DFT results

We ran r2SCAN+rVV10 on RuCp2 adsorbed on α-quartz SiO2(0001) with 9.7 geminal silanols per nm² (coverage 0.70 × 10¹⁴ cm⁻², molecular state) and found that its surface deformation energy is 0.21 eV, its energy cost of distorting the adsorbate from its free geometry to its adsorbed geometry is 0.02 eV, its interaction energy of the deformed adsorbate and surface is -0.82 eV and its ΔEc,nl on adsorption (nonlocal dispersion term) is -0.42 eV.

We ran HSE06 ΔSCF on a Si atom (bonded to 3 N at 1.69 to 1.79 Å and 1 Si at 2.53 Å; 1.8 Å from the defect's centre; 6.7 Å into the amorphous Si3N4 from the interface) at an N vacancy (charge -1; 5.8 Å into the amorphous Si3N4 from the interface) in a stack of SiO2-on-Si3N4 structure (remark: atoms' shifts narrowly missed their lab check; one small model of the interface; the frozen core made Si's shifts 12% too large in test molecules) and found that its change in the same atom's Si 2p binding energy on introducing the defect is -1.45 eV.

We ran r2SCAN-D4/SMD//B3LYP-D4 on the aqueous cleavage of the In-As bond of InCl2(H2O)-AsH2 (a cluster model of InAs) by OH⁻ (3 further explicit waters, etchant at 1 mol/L, hydrolysis) (remark: this method missed its lab check; includes the metal's uptake of water; the metal may hold too few waters) and found that its Gibbs free energy of the reactant complex relative to the separated reactants at 25 °C is -41.5 kJ mol⁻¹, its Gibbs energy of the first transition state relative to the separated reactants (3 H transfers, 25 °C) is 58.3 kJ/mol, its G(intermediate) − G(separated reactants) at 25 °C (bond intact, no new metal-bound group other than water) is 8.7 kJ mol⁻¹, its ΔG‡(TS2) with respect to the separated reactants for In–As bond scission at 25 °C is 13.0 kJ mol⁻¹ and its relative Gibbs energy of the post-reaction complex (25 °C, separated reactants as zero) is 1.4 kJ mol⁻¹.

When gaseous P(vinyl)3 (name: trivinylphosphine) is calculated with ωB97M-V without VV10//ωB97X-D3(BJ) (remark: not checked against measurements), the electronic contribution to the mean static polarizability is 15.6 Å³.

We ran DD-RSH-CAM on an Au substitutional on Al in AlAs and found that its FWHM at 300 K of the luminescence from electron capture by a centre of charge 0 is 0.26 eV.

When an O atom (bonded to 2 In, 1 Ga and 1 Zn; to 2 In and 1 Ga without the defect; 3.16 Å from the defect) at an O vacancy (charge 0; the missing O was bonded to 2 In, 1 Ga and 1 Zn; nearest metals Zn at 1.7 Å, Ga at 1.7 Å, In at 2.6 Å, In at 3.0 Å and In at 3.7 Å) in amorphous In-Ga-Zn oxide (In:Ga:Zn = 3:2:1) is calculated with LAK on r2SCAN geometries (remark: such values missed their lab check; a learned potential made the glass), the ¹⁷O quadrupolar coupling constant C_Q is 4.07 MHz.

We ran PBEsol on HSE06 geometries on the F-vacancy pair (F_{O}–Va_{Ga}) in beta-Ga2O3 (space group C2/m, no. 12) (charge 0, spin 1, on the Ga site with 4 O at a mean 1.84 Å and the O site with 3 Ga at a mean 1.91 Å, about C1 symmetry, nucleus: Ga with 4 O at 1.83 to 1.87 Å, 3.53 Å from the atom with the most spin) (remark: the isotropic part lacks core polarization) and found that its A_iso(⁶⁹Ga) is -23.9 MHz and its dipolar hyperfine coupling T(⁶⁹Ga) (A∥ = A_iso + 2T) is 0.68 MHz.

When an O atom (bonded to 2 In and 2 Zn at 2.08 to 2.12 Å) in amorphous indium zinc oxide with an atomic In:Zn ratio of 1:3 (defect-free, melt-quenched sample 2) is calculated with r2SCAN (remark: such values missed their lab check; a learned potential made the glass), the ¹⁷O quadrupolar coupling constant C_Q is 3.42 MHz and the EFG asymmetry parameter η is 0.20.

When the reaction cyclo[C(CHC)CCHCHCH]* + O* → cyclo[C(CHC)CCCHCH]* + OH* on Ir(111) is calculated with harmonic transition-state theory on optB88-vdW//rev-vdW-DF2 (remark: the same calculation in rev-vdW-DF2 missed its lab check on barriers), the log10 of the forward reaction rate per site in s⁻¹ at unit coverages and 200 °C is -0.8, the log10 of the forward reaction rate per site in s⁻¹ at unit coverages and 300 °C is 1.8, the log10 of the forward reaction rate per site in s⁻¹ at unit coverages and 400 °C is 3.6 and the log10 of the reverse rate coefficient in s⁻¹ per surface site at 300 °C, for unit coverages of the reacting species is 5.4.

When a surface Si atom (bonded to 3 Si, and to O of the adsorbate; level with the adsorbate-free surface's top heavy atom) beside reacted acetylacetone (enol) (turned into C5H9O2 (with H from the slab, on Si)) on hydrogen-passivated Si(111) surface with one H per outermost Si atom (0.87 nm⁻² coverage) is calculated with r2SCAN ΔSCF on r2SCAN+rVV10 geometries (remark: other products may be lower), the Si 2p3/2 core-level binding energy (CLBE, from the surface's pre-adsorption vacuum level, aligned to one measured peak) is 104.78 eV, the silicon 2p3/2 core-electron binding energy shift (ΔCEBE) from the same level in the substrate is 0.79 eV, the Si 2p3/2 CLS in the initial-state approximation, relative to the substrate peak is 0.47 eV and the final-state component of the Si 2p3/2 CLS (referenced to the substrate line) is 0.32 eV.

We ran rev-vdW-DF2 on the dissociation of adsorbed H2O into adsorbed OH and H on Cu(111) (remark: not checked against measurements) and found that its reaction energy at infinite separation of the adsorbed species is 0.01 eV.

We ran r2SCAN on interstitial Cu in OH-containing a-SiO2 at one OH group per six Si (+2 charge state, Fermi level at the middle of the gap, averaged over supercells using the most stable site in each) (remark: not checked against measurements; the glass is a bond-switching model) and found that its dissolution energy relative to bulk Cu is 4.25 eV and its solution energy relative to a free Cu atom is 0.35 eV.